Calculated properties

At the linear response in r²SCAN level, L12 ScAl3 shows an electron-phonon coupling strength of 0.20. At the linear response in r²SCAN level, B4 Dy1 Hf1 in P6/mmm shows an electron-phonon coupling strength of 0.28.